Simulation summary

According to r2SCAN+rVV10, C₁₇H₁₄O₆S [No. 2] has an E above hull of 247 meV/atom, a cohesive energy (E_coh) of 5.12 eV per atom and a ρ of 1.55 g/cm³. At the r²SCAN level, ordered Sc₃Ga₀.₅Al₀.₅ [No. 123] shows a partial DOS of Sc 3d states at EF per eV and Sc atom of 0.77, a partial DOS of Ga 4s states at EF per eV and Ga atom of 0.003, a partial DOS of Ga 4p states at EF per eV and Ga atom of 0.16 and a partial DOS of Al 3p states at EF per eV and Al atom of 0.17. At the r2SCAN shifted to the HSE06 gap level, SrGeWO₆ [No. 149] shows a refractive index perpendicular to the c axis at 589 nm of 2.06 and a RI at 589 nm (along c) of 1.95. According to r²SCAN, CuAgSn [Immm] has an unscreened Drude plasma frequency ħω_p of 7.07 eV, a smallest eigenvalue of the unscreened plasma frequency tensor of 6.69 eV, a lowest volume plasmon energy Ep of 11.19 eV, a −Re(ε)/Im(ε) at a wavelength of 633 nm of 2.1, a solar absorptance of an opaque sample of 21 % and a luminous transmittance T_lum for a 10 nm thin film of 34 %. At the r²SCAN level, Sc₃Zn₄Sn₂ [No. 12] shows an interband contribution to ε2 at 0.5 eV of 50, an interband contribution to ε2 at 0.75 eV of 37, an interband contribution to ε2 at 1 eV of 24, an interband contribution to ε2 at 1.25 eV of 18, an interband contribution to ε2 at 1.5 eV of 19 and an interband contribution to ε2 at 2 eV of 19. At the r2SCAN+U shifted to the HSE06 gap level, Y₂CrTiO₆ [No. 14] shows a long-wavelength index of refraction of 2.15, an optical dielectric constant of 4.63, an index of refraction at 589 nm of 2.24, an optical anisotropy Δn in the long-wavelength limit of 0.020, an optical anisotropy Δn (589 nm) of 0.028 and a direct-transition absorption onset at α = 1 × 10⁴ cm⁻¹ of 2.47 eV. At the r²SCAN level, NbV₂Rh₃ [No. 123] shows a modulus of the vanadium nuclear quadrupole coupling e²Qq/h of 1.30 MHz and a max. NQR freq. (V) of 0.279 MHz. At the r2SCAN+U level, Ca₃Cr₂O₇ [No. 139] shows an E_f of -2.7 eV per atom. According to r²SCAN, Mn₂P [No. 129] has a nearest-neighbour Mn–P distance of 2.34 angstrom. At the r²SCAN level, Ti2NbFe3 [P4/mmm] shows a number of electrons in occupied 3d states per Ti atom of 2.9, an occupied Ti 3d band center relative to the Fermi level of -1.95 eV, a number of electrons in occupied 4d states per Nb atom of 4.3, an occupied Nb 4d band center relative to the Fermi level of -2.70 eV, a number of electrons in occupied 3d states per Fe atom of 6.8 and an occupied Fe 3d band center relative to the Fermi level of -2.14 eV. At the r²SCAN level, Zn4GaAl4 [I4/mmm] shows a ρλ product along the least favorable axis of 6.99 ×10⁻¹⁶ Ω m². At the r²SCAN level, Pt₂PdAl [No. 69] shows an absorptive part ε2 of the interband dielectric function averaged from 800 to 2500 nm of 38. According to r²SCAN, K₃NO₄ [No. 62] has a number of electrons in occupied 3p states per K atom of 6.0, a centroid of the occupied K 3p PDOS (E_VBM = 0) of -12.43 eV, a number of electrons in occupied 2p states per N atom of 1.6, a centroid of the occupied N 2p PDOS (E_VBM = 0) of -7.00 eV, a number of electrons in occupied 2p states per O atom of 4.7 and a centroid of the occupied O 2p PDOS (E_VBM = 0) of -2.00 eV. According to r2SCAN+U, Ba₂CaFeO₆ [No. 225] has a CIELAB lightness L* of 58, a CIE 1976 a* coordinate of -5, a CIE b* of -12 and a C*ab of 13. At the r²SCAN level, ordered Mn₃Ge₀.₅Si₀.₅ [No. 123] shows an electric field gradient Vzz at Ge of 1.31 ×10²¹ V/m², an asymmetry parameter of the electric field gradient at Ge of 0.00, a modulus of the germanium nuclear quadrupole coupling e²Qq/h of 6.21 MHz, a max. NQR freq. (Ge) of 1.03 MHz and an electric field gradient Vzz at Si of 0.00 ×10²¹ V/m². At the r²SCAN level, La₅Rh₂Ge [No. 140] shows a V/N of 27 Å3/atom. At the r2SCAN+rVV10 level, ice XI (H₂O) shows an electron DOS mass mde of 0.60 m₀, an effective density of states for electrons at room temperature of 1.2e+19 per cm³, an energy offset of the second conduction band from the first of 2.62 eV, a hole mass of 14 m₀, a valence band DOS mass of 20 m₀ and a VB effective density of states at room temperature of 2.2e+21 per cm³. At the r2SCAN+rVV10 level, C22H18N4O2 [P-1] shows an E above hull of 214 meV/atom, a cohesive energy (E_coh) of 5.21 eV per atom and a ρ of 1.46 g/cm³. According to r²SCAN, Pd₂CuSb [No. 225] has an elastic stiffness constant C11 of 147 GPa, an elastic stiffness constant C12 of 140 GPa and an elastic stiffness constant C44 of 51.1 GPa. At the r²SCAN level, LaCoRh₂B [No. 123] shows a real part of the dielectric constant at a wavelength of 633 nm of 11 and an imaginary permittivity ε″ at 633 nm of 28. At the r2SCAN+rVV10 level, Tl3Zn2Cl2F5 [I4/mmm] shows a V/N of 18 Å3/atom. At the r2SCAN+U level, Cs2NpI4Cl2 [C2/m] shows a total magnetic moment per atom of 0.0 μB per atom. According to r2SCAN+rVV10, Ga₂SbS₄ [No. 87] has a ρ of 3.96 g/cm³. At the r²SCAN level, K₂Pd₂NpS₄ [No. 12] shows a Drude plasma energy ħΩ_p of 1.69 eV, a root-mean-square Fermi velocity of 2.84 ×10⁵ m/s, a ρλ of 49.5 ×10⁻¹⁶ Ω m², a minimum unscreened plasma frequency of 0.27 eV, a maximum plasma frequency of 2.88 eV and a figure of merit ρλ along the optimal transport axis of 17.1 ×10⁻¹⁶ Ω m². According to r²SCAN, Fe5Ni4 [I4/mmm] has a σ_abs/V for a small spherical nanoparticle in water at λ = 400–700 nm of 15 μm²/μm³ and a σ_abs/V for a small spherical nanoparticle in water at λ = 700–1350 nm of 4.4 μm²/μm³. At the r²SCAN level, La4RhIr2 [C2/m] shows a partial DOS of La 5d states at EF per eV and La atom of 0.62, a partial DOS of La 4f states at EF per eV and La atom of 0.056, a partial DOS of Rh 4d states at EF per eV and Rh atom of 0.17 and a partial DOS of Ir 5d states at EF per eV and Ir atom of 0.12. According to r²SCAN, AcAg₂ [No. 191] has an Ag–Ag nearest-neighbor distance of 2.78 angstrom and a nearest-neighbour Ac–Ag distance of 3.44 angstrom. According to r²SCAN, LaNiCu [No. 51] has an E_f of -0.2 eV per atom. At the r²SCAN level, HfTaSb [No. 139] shows a number of electrons in occupied 5p states per Sb atom of 3.6 and an occupied Sb 5p band center relative to the Fermi level of -4.40 eV. At the r2SCAN+rVV10 level, NbSeS [No. 187] shows a Drude plasma energy ħΩ_p of 1.78 eV, a root-mean-square Fermi velocity of 2.16 ×10⁵ m/s, a ρλ of 42.4 ×10⁻¹⁶ Ω m², a minimum unscreened plasma frequency of 1.48 eV, a maximum plasma frequency of 1.91 eV and a figure of merit ρλ along the optimal transport axis of 35.9 ×10⁻¹⁶ Ω m². According to r²SCAN, Mg₅NiCu₄ [No. 123] has an interband contribution to ε2 at 0.5 eV of 57, an interband contribution to ε2 at 0.75 eV of 34, an interband contribution to ε2 at 1 eV of 20, an interband contribution to ε2 at 1.25 eV of 15, an interband contribution to ε2 at 1.5 eV of 15 and an interband contribution to ε2 at 2 eV of 19. At the r2SCAN+rVV10 level, RbCeSnSe₃ [No. 11] shows an unsigned on-site spin magnetic moment (Ce, w/ SOC) of 1.00 Bohr magnetons and a total spin magnetic moment with spin-orbit coupling of 0.99 μB per formula unit.